| crystal | symmetry | system | method | remark | result |
|---|---|---|---|---|---|
| InGaZnO₄ (IGZO) | P2/m | Zn_Ga center, Ga and Zn ordered in rows, charge +1, spin 1, about Cs symmetry, nucleus: Zn with 4 O at 1.94 to 1.99 Å, 2.47 Å from the atom with the most spin, mean of 2 alike | DD-PBE0 on HSE06 geometries | - | spin density integrated over the atom's Voronoi cell 0.014 electrons |
| quartz (silica) | P3₂21 | Al_Si-Cuᵢ pair, charge +1, spin 1/2, about C1 symmetry, nucleus: Al with 4 O at 1.67 to 1.81 Å, part of the defect, 2.73 Å from the atom with the most spin | HSE06 | - | spin density integrated over the atom's Voronoi cell -0.001 electrons; s-orbital spin population in the atom's PAW sphere -0.001 electrons; local p-channel spin population (PAW-sphere projection) -0.001 electrons; d-projected spin magnetization within the atom's PAW sphere -0.001 electrons |
| m-hafnium oxide | - | Mg_Hf-V_O pair, charge +1, spin 1/2, on the O site with 3 Hf at a mean 2.08 Å, about C1 symmetry, nucleus: Hf with 7 O at 2.08 to 2.29 Å, 3.88 Å from the atom with the most spin | r2SCAN on HSE06 geometries | this charge is never the stable one | spin density integrated over the atom's Voronoi cell -0.002 electrons |
| zincblende SiGe | - | V_Ge-Fᵢ pair, an ordered alloy, charge -2, spin 1/2, about Cs symmetry, nucleus: Si with 4 Ge at 2.40 Å, 6.13 Å from the atom with the most spin, mean of 2 alike | DD-PBE0 on HSE06 geometries | - | spin density integrated over the atom's Voronoi cell 0.012 electrons |
| 4H-silicon carbide | - | As_Si-V_C pair, 4H polytype, charge 0, spin 1/2, on the hexagonal site of Si and the quasi-cubic site of C, about Cs symmetry, nucleus: Si with 3 C at 1.88 Å, with the most spin | DD-PBE0 on HSE06 geometries | - | spin density integrated over the atom's Voronoi cell 0.390 electrons |
| beta-silicon nitride | - | C_N-Oᵢ pair, charge +2, spin 1/2, on the N site with 3 Si at a mean 1.73 Å, about C1 symmetry, nucleus: Si with 4 N at 1.71 to 1.94 Å, 2.79 Å from the atom with the most spin | PBEsol on HSE06 geometries | - | spin density integrated over the atom's Voronoi cell 0.027 electrons |
| diamond cubic silicon | - | Sc_Si center, charge 0, spin 1/2, about Cs symmetry, nucleus: Si with 4 Si at 2.35 to 2.36 Å, 3.39 Å from the atom with the most spin, mean of 3 alike | DD-PBE0 on HSE06 geometries | sensitive to the k-mesh | spin density integrated over the atom's Voronoi cell 0.032 electrons |
| zircon-type hafnium silicate | - | V_Si center, charge -1, spin 1/2, about C1 symmetry, nucleus: O with 2 Hf at 1.95 to 1.96 Å, 2.49 Å from the atom with the most spin | r2SCAN on HSE06 geometries | - | spin density integrated over the atom's Voronoi cell 0.042 electrons |